First-principles data

| formula | space group | case | functional | remark | result |
|---|---|---|---|---|---|
| a free-standing (110) film of 8 cation layers cut from polar orthorhombic (Pca21) Hf0.5Zr0.5O2 | - | polar axis c, Hf and Zr in alternate planes, with 5 H2O taken up on each face per 37 Å² cell | r2SCAN+rVV10 | not checked against measurements; some molecules are loosely bound and turn easily; sensitive to the arrangement of H; the k-mesh can miss a band edge | χ (bulk CBM, two-surface average) 1.17 eV |
| gas-phase reaction MoO2(acac)2 → MoO2(CH3C(O)CHC(CH2)O) + Hacac | - | Hacac: acetylacetone (enol), acac: acetylacetonate | PBE0-D3(BJ) | the same calculation in ωB97M-V missed its lab check on main-group barriers; the saddle lies below the separated products | activation enthalpy at 298 K (one step) 160.6 kJ mol⁻¹; transition-state entropy relative to reactants at 298 K and 1 bar, one step -32 J/(mol K) |
| ZrVP | Pnma | r2SCAN structure, axes b < a < c | r2SCAN with spin–orbit coupling + Boltzmann transport with a constant relaxation time | the same calculation in r2SCAN missed its lab check on Hall coefficients for a constant mean free path; the mean Hall coefficient's sign depends on the scattering that is assumed | ordinary Hall coefficient R0 at 295 K in a weak field parallel to a (negative for electron-like carriers) 2.81 ×10⁻¹⁰ m³/C; weak-field ordinary Hall coefficient at 295 K with the magnetic field along the b axis -2.31 ×10⁻¹⁰ m³/C; initial slope dρ_H/dB of the ordinary Hall resistivity at 295 K for B ∥ c (negative if electron-like) -5.29 ×10⁻¹⁰ m³/C; orientationally averaged weak-field ordinary Hall coefficient at 295 K -1.60 ×10⁻¹⁰ m³/C |
| Mn at the Σ5 (001) twist grain boundary in fcc Ir | - | most stable site, one solute atom per 0.74 nm² | r²SCAN | - | shortest Mn–Ir interatomic distance involving the solute 2.76 Å; Bader charge of solute Mn 1.04 e; on-site moment of the Mn solute by Hirshfeld population analysis 3.80 Bohr magnetons; Voronoi volume of the Mn solute 15.9 Å^3 |
| Si(100)-(2×1), with one OH and one H on each dimer, and every OH on the same side of the row | - | O atom (in CH4O2S, which has no bond to the surface; bonded to H and S; donating an H bond to O) of reacted MeSO3H (split into CH4O2S (with no bond to the surface) and O (on Si)), coverage 0.85 per nm² | r2SCAN on r2SCAN+rVV10 geometries | other products may be lower | initial-state Bader charge of O (no core hole) -1.23 e; net Bader charge of the core-ionized oxygen atom, core-hole charge included -0.82 e; adsorbate Bader electron gain in the core-hole state (overstates charge transfer) 0.13 |
| gas-phase electron-impact dissociative ionization InOI + e⁻ → InO⁺ (weakly bound complex) + I + 2e⁻ | - | - | B2GP-PLYP-D3(BJ)//ωB97X-D3(BJ) | not checked against measurements | 0 K thermochemical limit for the reaction 11.20 eV |
| clean Al(111) | - | O atom (bonded to H and C, and to Al of the surface; donating an H bond to O) of intact adsorbed acetylacetone (enol), coverage 0.91 per nm² | r2SCAN on r2SCAN+rVV10 geometries | - | initial-state Bader charge of O (no core hole) -1.29 e; net Bader charge of the core-ionized oxygen atom, core-hole charge included -0.86 e; adsorbate Bader electron gain in the core-hole state (overstates charge transfer) 0.43 |
| GaN(0001), with H on three in four of the top Ga atoms | - | surface Ga atom (bonded to H and 3 N; level with the surface's top heavy atom; one of 9 alike) | r2SCAN+rVV10 | the slab has an unscreened polarization field | gallium–hydrogen bond length 1.55 Å; shortest Ga–N bond 1.96 Å; maximum bond distance r_max(Ga–N) 1.99 Å |
| Hf0.5Zr0.5O2 (polar orthorhombic Pca2₁) doped with Dy on 18.8% of the cation sublattice and charge-balanced by vacancies on 4.69% of O sites | - | stress-free, one quasi-random Hf13Zr13Dy6O61 cell, single domain, axis 1 the long one and 3 along the polarization as counted from fluorite | r²SCAN | not checked against measurements; the polar phase is strongly distorted; a more distorted form of the stress-free polar phase is lower; uncertain, as one strain is very soft | piezoelectric modulus d31 1.6 pm/V; piezoelectric modulus d32 -1.5 pm/V; piezoelectric modulus d15 1.3 pm/V; piezoelectric modulus d24 10.0 pm/V |
| EtCOOH adsorbed on bare RuAl(110) | - | coverage 1.00 per nm², intact | r2SCAN+rVV10 | - | Bader net charge on the adsorbed molecule or its fragments -0.83 e; change in surface work function due to the adsorbate -0.80 eV |
| gaseous iodoethane (EtI) | - | C atom (bonded to 2 H, C and I), isolated molecule | r2SCAN+rVV10 | - | carbon–hydrogen bond length 1.09 Å; bond distance R(C–C) 1.51 Å; carbon–iodine bond length 2.17 Å |
| AP-stacked bilayer SnSe2 along the sliding path from AbC AcB to AbC BaC | - | at -2% biaxial strain, sites lettered from the bottom, anions in capitals | HSE06-D3(BJ) on r2SCAN+rVV10 geometries | not checked against measurements | electrostatic potential step change (top − bottom, in vacuum) -18.2 mV; switchable 2D polarization (half the absolute change in out-of-plane dipole moment per unit area) 0.080 pC/m |
| gaseous Fe(iPr-amd) | - | name: (N,N'-diisopropylacetamidinato)iron | binary-encounter-Bethe (BEB) theory on Hartree-Fock orbitals with an ωB97M-V threshold | not checked against measurements; Hartree-Fock's electronic state may differ from DFT's; a ground state's spin is unsure | total electron-impact ionization cross section Q_ion(50 eV) 25.4 Å²; total electron-impact ionization cross section Q_ion(70 eV) 27.1 Å²; total electron-impact ionization cross section Q_ion(100 eV) 26.6 Å²; total electron-impact ionization cross section Q_ion(200 eV) 21.5 Å²; total electron-impact ionization cross section Q_ion(500 eV) 12.9 Å²; total electron-impact ionization cross section Q_ion(1000 eV) 7.92 Å² |
| (001) facet of SnF4 | - | reaction Sn* + 4 F* + H2(g) → Sn vacancy + SnHF3(g) + HF(g) at a top Sn atom (originally bonded to 6 F), 1.65 nm² cell | RPBE//r2SCAN+rVV10 | r2SCAN+rVV10 missed its lab check on which materials etch | energy of the overall reaction per atom removed 1.51 eV |
| cubic ScRu3C | Pm-3m | averaged over orientations, single crystal with fully diffuse surfaces | r2SCAN with spin–orbit coupling + a Boltzmann size-effect model | not checked against measurements; its bulk resistivity comes from a calculation that missed its lab check | line resistivity at 295 K (5 nm CD, aspect ratio 1) 40.0 μΩ cm; line resistivity at 295 K (10 nm CD, aspect ratio 1) 26.8 μΩ cm; line resistivity at 295 K (20 nm CD, aspect ratio 1) 20.1 μΩ cm; line resistivity at 295 K (50 nm CD, aspect ratio 1) 16.0 μΩ cm |
| methylated a-SiO2 representing SiOCH, with surface densities of 2.8 nm⁻² for Si-CH3 and 1.4 nm⁻² for OH | - | CF3C2H4SH adsorbed, 1.45 nm² cell, gas at 10 Pa | transition-state theory on r2SCAN+rVV10 | not checked against measurements; one patch of a glass that a learned potential made; the slab may have a lower form | log₁₀ of the equilibrium fractional surface coverage of the undissociated molecule at 250 °C, reactions excluded -7.0 |